- monoclinic HfO2, Cr_Hf, charge -2, spin 2, about C1 symmetry, nucleus: Cr with 4 O at 1.98 to 2.13 Å, part of the defect and with the most spin: r²SCAN on HSE06 geometries (remark: transition-metal guests' couplings missed their lab check; the orbital term is left out, and may be large; in a test radical the isotropic part was over 25% off the all-electron value) Fermi contact hyperfine coupling of ⁵³Cr 11.0 MHz, b(⁵³Cr) (hyperfine convention A∥ = a_iso + 2b) -4.92 MHz